At the r²SCAN+rVV10 level, the reaction Al-N + HCl → Al-Cl + H-N of one molecule with one Al-N bond in Al3O3N in the amorphous state (at one 1.87 Å bond picked for a low transition state, with the attacked Al bonded to 2 O and 2 N, and the leaving N to 4 Al at angles of 82°, 110° and 156° to the bond, before the molecule comes) (remark: a learned potential made the glass) shows a net Bader charge of the aluminum atom under attack of 2.45 e and a QTAIM charge of the leaving N atom of -2.39 e.

At the PBEsol on HSE06 geometries level, P on In's site next to P on In's site in zinc-blende InP (F-43m) (charge +1, spin 1/2, about C1 symmetry, nucleus: P with 1 P at 2.23 Å and 3 In at 2.59 to 2.64 Å, 4.1 Å from the atom with the most spin) (remark: this charge is never the stable one; the isotropic part lacks core polarization; in a test radical the isotropic part was over 25% off the all-electron value) shows an isotropic ³¹P hyperfine coupling constant of 86.8 MHz and an axial hyperfine parameter b of phosphorus-31 (with A∥ = a + 2b) of 17.5 MHz.

At the one-shot HSE06 on r²SCAN+rVV10 orbitals and geometries level, a slab model of the antipolar orthorhombic Pbca Hf0.5Zr0.5O2 (211) surface (free-standing, 5 cation layers) (indexed on a 10.0 × 5.2 × 5.1 Å cell, Hf and Zr in alternate planes, at +1.5% biaxial strain, bare) (remark: not checked against measurements; it may have no barrier to the lower form; only metastable; the k-mesh can miss a band edge) shows a surface ionization potential on the side where the vacuum level lies higher of 7.74 eV, an E_vac − E_VBM at the surface with the lower E_vac of 7.69 eV, a χ (face with higher E_vac) of 2.46 eV, an electron affinity (E_vac − EC), lower-E_vac surface of 2.42 eV and a calculated Eg (counting any surface states) of 5.27 eV.

At the GGA-PBEsol level, antisite disorder in MoSi2 (I4/mmm) (long-range order parameter 0.90, where 1 is ordered and 0 random, begun with parallel moments) (remark: relaxed without spin) shows a minimum interatomic distance r_min for Mo-Mo pairs of 2.44 Å, a shortest Mo–Si distance of 2.37 Å and a minimum interatomic distance r_min for Si-Si pairs of 2.34 Å.

According to transition-state theory on HSE06-D3(BJ)//r²SCAN+rVV10 with a ωB97M-V cluster correction, the reaction N-Ta(NMe2)4* + NH3 + NH3 → N-Ta(NH2)(NMe2)3* + HNMe2 + NH3 (co-reactant's ligand exchange; following N-H* + Ta(NMe2)5 → N-Ta(NMe2)4* + HNMe2; the grafted Ta is bonded to one NH of the surface) on β-Si3N4(0001) with 6.0 NH2 and 6.0 NH per nm² (1.50 nm² cell) (remark: r2SCAN+rVV10 missed its lab check on barriers) has a log10 of the first-order rate constant in s⁻¹ for barrier crossing from the adsorbed state at 100 °C of -2.2, a log10 of the first-order rate constant in s⁻¹ for barrier crossing from the adsorbed state at 200 °C of 0.3, a log10 of the first-order rate constant in s⁻¹ for barrier crossing from the adsorbed state at 300 °C of 1.9 and a log10 of the first-order rate constant in s⁻¹ for barrier crossing from the adsorbed state at 400 °C of 3.0.

At the RPBE//r²SCAN+rVV10 level, the etch step (*Ge)GeCl3 → *GeCl + GeCl2(g) (GeCl2 leaving; once the site has reacted with 2 HCl) on H-terminated Ge(100)-(2×1) (one H per dimer atom) (1.28 nm² cell) (remark: r2SCAN+rVV10 missed its lab check on barriers) shows an activation energy of 0.62 eV and an effective activation energy Ea,eff (largest rise from any state to any subsequent state, desorption included) of 0.62 eV.

At the harmonic transition-state theory on r²SCAN+rVV10//rev-vdW-DF2 level, RhCl3* → RhCl2* + Cl* on the Si-terminated MnP-type RhSi(011) surface (b < a < c setting) with 12.6 Si nm⁻² preadsorbed (1.58 nm² cell) (remark: the same calculation in rev-vdW-DF2 missed its lab check on clean surfaces' barriers; the surface itself rearranges; the layer rearranges into a higher form than its reference, and a lower one may exist; it may split as it lands; the search may have missed a lower arrangement of the layer; only an estimate, as no saddle converged; may be too fast, as any rise to the separated fragments isn't counted) shows a log10 k_fwd (s⁻¹) at 200 °C of 7.9, a log10 k_fwd (s⁻¹) at 300 °C of 8.6 and a log10 k_fwd (s⁻¹) at 400 °C of 9.2.

At the HISS level, a Sb vacancy (V(Sb)) in zinc-blende GaSb (net spin 0 μB at charge +1 and 1 μB at charge 0) (remark: one charge is never the lowest (negative U); one vibration describes it poorly; such values missed their lab check) shows a Huang–Rhys factor in charge state +1, starting from the geometry of charge state 0 of 39, an effective phonon energy ħΩ in charge state +1, along the +1/0 configuration coordinate of 11 meV, a Huang–Rhys factor in charge state 0, starting from the geometry of charge state +1 of 26, an effective phonon energy ħΩ in charge state 0, along the +1/0 configuration coordinate of 11 meV and an emission bandwidth at 0 K for hole capture by a center of charge 0 of 0.13 eV.